interstitial hydrogen at the (310)[001] Σ5 symmetric tilt grain boundary of fluorite NiSi2, lowest-energy interstitial site, one solute atom per 0.92 nm² / r²SCAN (remark: not checked against measurements) / E_segr vs interstitial solute in bulk NiSi2 (<0 = bound): -1.26 eV
interstitial O at the metastable form of the coincidence interface of Si-terminated NiSi2(111) with N-terminated TiN(111), one solute atom per 0.88 nm², matched at 7:12 surface cells, rotated by 10.9°, TiN strained by -2.8% and -2.8% / RPBE (remark: not checked against measurements; an idealized interface, with no sites tried inside the TiN; the clean interface may be only metastable) / energy of the solute at its most stable segregation site minus that at an interstitial site in bulk NiSi2: -1.39 eV